GGA-PBE predicts that MgGa$_2$GeN$_4$ (I$\bar{4}$) (-0.75% (001) biaxial strain) has a V/N of 12.0 Å³ per atom.